Within r2SCAN+U, AlTiTaO$_{6}$ (P4$_{2}$nm) is found to have an atomic volume of 10 Å3/atom.